Crystal	Symmetry	System	Functional	⟨dNN⟩ [Å]	Vertical distance between the top and bottom atoms [Å]	Average layer spacing d_avg [Å]
monoclinic Sn₄GeSSe₉	Cm, No. 8	2D sheet, 2 monolayers	r2SCAN+D3(BJ)	2.634	9.418	6.190